First-principles data

According to r2SCAN+rVV10, the lithium holmium sulfide LiHoS2 (R-3m, #166) (remark: 4f moments left out) has a net moment of 0.00 μB/atom.
At the r2SCAN level, YZr4C4O (I4/m, #87) (spin-orbit: if heavy) shows a phonon-limited resistivity at 300 K along the best direction in r2SCAN, with any correction for spin-orbit coupling of 15.88 μΩ cm, a ratio of the highest to the lowest resistivity by direction in r2SCAN, with any correction for spin-orbit coupling of 1.57, a phonon-limited resistivity at 77 K by Ziman's formula in r2SCAN, with any correction for spin-orbit coupling of 1.29 μΩ cm, a rise of the phonon-limited resistivity with temperature at 300 K of 0.491 % per K, a Drude lifetime of the electrons at 300 K in r2SCAN, with any correction for spin-orbit coupling of 15.4 fs and a plasma energy in r2SCAN, with any correction for spin-orbit coupling of 3.89 eV.
At the HSE06 level, the potassium nickel fluoride KNiF5 (P2_12_12_1, #19) shows a calculated band gap of 3.40 eV.
At the r2SCAN+rVV10, for one domain at 0 K level, K2MgTe2 (Cmc21) shows a size of the longitudinal piezoelectric coefficient d along c of 16.9 pC/N.
At the r2SCAN level, ordered Hf0.25Ti0.75N (Pm-3m, #221) shows a root-mean-square Fermi velocity of 7.18 10⁵ m/s, a plasma frequency along a of 7.35 eV, a plasma frequency along b of 7.35 eV and a plasma frequency along c of 7.35 eV.
At the r2SCAN level, the magnesium hafnium hydride MgHfH4 (R-3m, #166) shows an energy of formation of -0.40 eV/atom.
According to PBEsol, Y4ZrRh2N (C2/c) has a density of 6.64 g/cm³, an energy above competing phases of 61 meV/atom and a states at Fermi level of 0.75 per eV per atom.
According to optB86b-vdW, Ba8O7 (R-3m) has a net moment of 0.00 μB/atom.
According to r2SCAN, the nickel beryllium silicide Ni2Be3Si (P-3m1, #164) has an energy of formation of -0.34 eV/atom.
According to r2SCAN+rVV10, the strontium yttrium oxide Sr3YO4 (P2/c, #13) has a net moment of 0.00 μB/atom.
According to r2SCAN, ScCuAl4 (P4/mmm) has a net moment of 0.00 μB/atom.
At the r2SCAN+U level, AlTiBO5 (P2_1/c, #14) shows an energy of formation of -3.13 eV/atom.
At the Boltzmann equation in PET-MAD, on a structure that the potential relaxed and DFT didn't level, the potassium copper telluride KCuTe4 (P2_12_12_1, #19) (temperature: 300) shows a mean lattice thermal conductivity at 300 K by the Boltzmann equation in a learned potential of 0.36 W/(m K), a lattice thermal conductivity in its best direction at 300 K by the Boltzmann equation in a learned potential of 0.60 W/(m K), a lattice thermal conductivity in its worst direction at 300 K by the Boltzmann equation in a learned potential of 0.22 W/(m K), a ratio of the best direction's lattice thermal conductivity to the worst's at 300 K by the Boltzmann equation in a learned potential of 2.78, a mean lattice thermal conductivity with one isotope of each element at 300 K by the Boltzmann equation in a learned potential of 0.36 W/(m K) and a mean width of the phonons, as a share of their frequency, at 300 K by the Boltzmann equation in a learned potential of 5.47 %.
According to rev-vdW-DF2, WMoTe2Se2 (P-6m2, #187) has a density of 8.38 g/cm³ and an energy above competing phases of 30 meV/atom.
According to r2SCAN, the bismuth tin oxide Bi3SnO7 (C222_1, #20) has a density of 8.85 g/cm³, an energy above competing phases of 67 meV/atom and a cohesive energy of 4.07 eV/atom.
According to r2SCAN, on the structure from HSE06, of the electrons alone, at long wavelengths, the sodium lithium lutetium oxide Na3Li3Lu4O9 (P2_1/m, #11) has a refractive index in r2SCAN of 1.832 and a birefringence in r2SCAN of 0.188.
According to r2SCAN+rVV10, the cesium lead magnesium telluride Cs2PbMgTe4 (I-42m, #121) has a density of 5.35 g/cm³ and a cohesive energy of 2.93 eV/atom.
According to r2SCAN, YAlTeO6 (P312) (temperature: 300) has a lattice thermal conductivity along c at 300 K by the Boltzmann equation in r2SCAN of 10.82 W/(m K).
At the r2SCANh level, the zinc tin sulfide ZnSnS2 (P6_3mc, #186) shows a calculated band gap of 1.53 eV.
According to Meep, on r2SCAN+rVV10 with the gap of HSE06, InSb3O6 (P2_1, #4) has a wire-grid extinction ratio at 193 nm of 41.1 dB and a wire-grid transmittance at 193 nm of 29 %.
At the r2SCAN's bands fitted to HSE06's (with spin-orbit coupling) level, the hafnium telluride HfTe (P-6m2, #187) shows a band gap of the bands used, in HSE06 with spin-orbit coupling, negative for an overlap of -0.13 eV.
At the r2SCAN level, a (010) slab of praseodymium rhenium silicide PrRe4Si2 (Cmmm, #65) shows a work function of 2.15 eV.
According to r2SCAN, CuB3SeS3 (C2/m, #12) has an electronic permittivity of 6.68, a lowest optical vibration at Γ of 76 cm⁻¹ and a highest vibration at Γ, with the longitudinal shift of 976 cm⁻¹.
According to r2SCAN, a (010) slab of iridium platinum phosphide Ir2Pt3P10 (P2_1/c, #14) has an ionization energy of 5.46 eV.